DFT results

formula, symmetry, case, method, result
Hf2SSe2Te, Cm, "sheet, 1 layer", PBE+D3(BJ), mean nearest-neighbor separation 2.639 angstrom; z_max − z_min of the atomic positions 3.486 angstrom; unit cell dimension a 3.737 angstrom; unit cell dimension b 6.473 angstrom
PbTl, -, "(11-20)-oriented slab, roughly 10 Å in thickness, a {110} face of the cubic parent, outermost lead substituted with indium", DFT (PBEsol), electronic DOS in a window of about ±0.2 eV centered on the Fermi energy 0.496 states/eV per atom
(010)-oriented monoclinic InAlSc4N6 surface, #12, d_slab = 14.0 Å, HSEsol, electron affinity χ 2.2 eV
tetragonal VScCaSrO6, #82, -, DFT (PBE), highest Gamma-point phonon wavenumber of the calculated cell 770.6 cm⁻¹
(11-20)-oriented trigonal Zn2CdMgS4 surface, #156, d_slab = 5.9 Å, DFT (PBEsol), electron affinity χ 3.6 eV
TiNiAl4, Amm2, "neutral C interstitial, 36-atom cell", DFT (PBEsol), largest host-atom relaxation distance 0.122 angstrom
RbAuI3, C2/m, "(100) surface, 11.7 Å film", DFT (PBEsol), surface energy per unit area 0.1 J/m²
tetragonal YB4 (yttrium tetraboride), #127, "(100) surface plane, d_slab = 10.6 Å", PET-MAD-S 1.6 (machine-learned potential), surface energy per unit area 2.5 J/m²
BN, P-6m2, "sheet, 3 layers", DFT-LDA, ionization potential (IP) 6.0 eV
orthorhombic Zn2Ba, #74, -, DFT (PBE), electronic DOS in a window of about ±0.4 eV centered on the Fermi energy 0.698 states/eV per atom
TiTa2Ru3, P4/mmm, "(101) surface, 8.7 Å film", PET-OMat-S (machine-learned potential), surface energy per unit area 2.5 J/m²
orthorhombic AlIn2N3, #36, "neutral missing N atom (next to 2 Al), 24-atom host supercell", DFT (PBE), largest host-atom relaxation distance 0.362 angstrom